rhombohedral Ti6VIn [R-3m]
functional: r2SCAN
magnetisation: 0.38 T
spin polarisation at Fermi level: 19 %

orthorhombic BiMn2PtO8 [Cmmm]
functional: r2SCAN+U
magnetisation: 0.62 T
spin polarisation at Fermi level: 100 %

hexagonal GdPo [P-6m2]
functional: r2SCAN+rVV10
magnetisation: 1.44 T
spin polarisation at Fermi level: -18 %

cubic Fr2KPuBr6 [Fm-3m]
functional: r2SCAN+rVV10
magnetisation: 0.14 T

orthorhombic Sc6Ni2Ru [Immm]
functional: r2SCAN
magnetisation: 0.040 T
spin polarisation at Fermi level: -5 %

monoclinic GdBi3Cr4O12 [Pm]
functional: r2SCAN+U
magnetisation: 0.35 T

cubic Ba12Zn6Al [Im-3]
functional: r2SCAN
magnetisation: 0.014 T
spin polarisation at Fermi level: -12 %

triclinic RaV2(P2O7)2 [P-1]
functional: r2SCAN+U
magnetisation: 0.16 T